La6PdAu2N (P2_1/c, monoclinic)
functional: DFT-r2SCAN
total spin moment (SOC included): 0.37 μB per formula unit

Ba4SrSn3O12 (Im-3m, cubic)
functional: DFT-r2SCAN
magnitude of m_s(O) with SOC: 0.17 μB
total spin moment (SOC included): 2.00 μB per formula unit